Calculated properties

| compound | space group | method | result |
|---|---|---|---|
| Sn5GaMg4 | P4/mmm, No. 123 | PET-OMAD-S (machine-learned potential) | elastic constant C44 11.10 GPa; Poisson's ratio (Hill average) 0.394; longitudinal speed of sound in a polycrystal 3.354 km/s; transverse speed of sound in a polycrystal 1.401 km/s; elastic Debye temperature 166.1 K |
| Ag3P | Pm-3m, No. 221 | HSE06 | elastic constant C44 0.97 GPa; Poisson's ratio (Hill average) 0.381 |
| PdRuTi4 | P4/mmm, No. 123 | MACE-MPA-0 (machine-learned potential) | elastic constant C44 70.90 GPa; Poisson's ratio (Hill average) 0.330; longitudinal speed of sound in a polycrystal 5.999 km/s; transverse speed of sound in a polycrystal 3.024 km/s; elastic Debye temperature 403.6 K |
| LiAuPd6 | P4/mmm, No. 123 | PET-MAD-S 1.6 (machine-learned potential) | elastic constant C44 60.32 GPa; Poisson's ratio (Hill average) 0.372; longitudinal speed of sound in a polycrystal 4.051 km/s; transverse speed of sound in a polycrystal 1.831 km/s; elastic Debye temperature 249.6 K |
| MnFe6Ni7 | P4/mmm | MEAM (force field) | elastic constant C44 78.98 GPa; Poisson's ratio (Hill average) 0.326; longitudinal speed of sound in a polycrystal 5.721 km/s; transverse speed of sound in a polycrystal 2.908 km/s; elastic Debye temperature 429.4 K |
| Pt2HfS6 | P-31m, No. 162 | MACE-MPA-0+D3(BJ) (machine-learned potential) | elastic constant C44 10.32 GPa; Poisson's ratio (Hill average) 0.342 |
| ordered Mg0.5Zn0.5Se0.5Te0.5 | R3m, No. 160 | PET-MAD-S 1.6 (machine-learned potential) | elastic constant C44 17.49 GPa; Poisson's ratio (Hill average) 0.302; longitudinal speed of sound in a polycrystal 3.957 km/s; transverse speed of sound in a polycrystal 2.108 km/s; elastic Debye temperature 231.5 K |
| ZrNi2In5 | I4/mmm | MACE-MPA-0 (machine-learned potential) | elastic constant C44 41.87 GPa; Poisson's ratio (Hill average) 0.321; longitudinal speed of sound in a polycrystal 4.019 km/s; transverse speed of sound in a polycrystal 2.066 km/s; elastic Debye temperature 256.9 K |